DFT results

We ran r²SCAN+rVV10, against HSE06's band edges on Mg replacing In in InTeI (No. 14) and found that its defect acceptor level above the valence band edge is 0.84 eV and its deepest defect level measured from the nearest band edge is 0.84 eV. When Na8Ti8S31 (P1) is calculated with r²SCAN+rVV10, the calculated density is 2.64 g/cm^3, the energy relative to competing phases is 16 meV atom⁻¹ and the cohesive energy is 4.21 eV atom⁻¹. When CsHf₂O₃N (No. 44) is calculated with r2SCAN meta-GGA, the total magnetic moment per atom is 0.00 μB/atom. When intermetallic Sc₂ZrWOs₄(001) surface (No. 123) is calculated with r2SCAN meta-GGA, the surface energy σ is 3.00 J/m².